DFT results

Formula & System & Functional & Remark & E$_{B}$(Zr 3d5/2) − E$_{B}$(substrate Zr 3d5/2) [eV] \\
\hline
clean monoclinic ZrO$_{2}$(001) surface & surface Zr atom (bonded to 4 O, and to Cl of the adsorbate; 0.9 Å below the adsorbate-free surface's top heavy atom) beside reacted SiMe3Cl (split into C3H9Si (on O) and Cl (on Zr)), adsorbed at an areal density of 0.93/nm² & PBEsol ΔSCF on r2SCAN+rVV10 geometries & its lab check passed, but had no case like this; the surface is metastable, as it has a lower form; other products may be lower; less sure for a transition metal in a compound & -0.02 \\